Simulation summary

BeZn4Se5 (R3m); r²SCAN (remark: without LO-TO splitting); ω_max(Γ): 525 cm^-1
LaAg5Ba2Se5S (Cm), biaxially strained by +0.5% in the (010) plane; PBEsol (remark: without LO-TO splitting); ω_max(Γ): 227 cm^-1
Ti4RhPd (P4/mmm), -3% biaxial strain in the (001) plane, other dimensions held; r²SCAN (remark: without LO-TO splitting); ω_max(Γ): 355 cm^-1
L21 Rh2MnSb; HSE06 (remark: without LO-TO splitting); ω_max(Γ): 212 cm^-1
antiperovskite SnCa3O; CHGNet 0.3.0 (machine-learned potential) (remark: without LO-TO splitting); ω_max(Γ): 145 cm^-1
MnPdO2 (R-3m); PET-OMat-S (machine-learned potential) (remark: without LO-TO splitting); ω_max(Γ): 539 cm^-1
Mg3Ba3AsN2H3 (R3); PBEsol (remark: without LO-TO splitting); ω_max(Γ): 1155 cm^-1
Ru2GeSi (Fm-3m); PBEsol (remark: without LO-TO splitting); ω_max(Γ): 276 cm^-1